{"formula": "CdTaO3F", "sg": "P21/m", "xc": "r2SCAN", "volume [Å³/atom]": 13.8}
{"formula": "C24H18Cl2N2PdS2", "sg": "P-1", "xc": "r2SCAN+rVV10", "volume [Å³/atom]": 10.9}
{"formula": "LiRaYS3 (lithium radium yttrium sulfide)", "sg": "Cmcm", "xc": "r2SCAN", "volume [Å³/atom]": 24.6}
{"formula": "CaAc2B10O19", "sg": "C2", "xc": "r2SCAN", "volume [Å³/atom]": 10.7}
{"formula": "Ni14RhGe (nickel rhodium germanide)", "sg": "Amm2", "xc": "r2SCAN", "volume [Å³/atom]": 11.0}
{"formula": "HoPdGa", "sg": "Pnma", "xc": "r2SCAN", "volume [Å³/atom]": 19.2}
{"formula": "Sr2CoCuN (strontium cobalt copper nitride)", "sg": "P4/mmm", "xc": "r2SCAN", "volume [Å³/atom]": 20.4}
{"formula": "ZnNiCoO(PO4)2", "sg": "Pnma", "xc": "r2SCAN+U", "volume [Å³/atom]": 11.2}
{"formula": "InI2F", "sg": "Immm", "xc": "r2SCAN+rVV10", "volume [Å³/atom]": 30.6}
{"formula": "EuSc3S6 (europium scandium sulfide)", "sg": "P21/m", "xc": "r2SCAN", "volume [Å³/atom]": 20.8}
{"formula": "Sr2Pd7 intermetallic", "sg": "R-3m", "xc": "r2SCAN", "volume [Å³/atom]": 19.1}
{"formula": "EuClF", "sg": "P4/nmm", "xc": "r2SCAN", "volume [Å³/atom]": 21.7}